First-principles data

AuIn8Pd (C222) was studied in WC (remark: doubtful: it includes the strain energy of another functional's geometry), where its energy of mixing ΔE_mix (reference states: AuIn4 and PdIn4, both in space group Ccce) equals -1.357 meV/atom.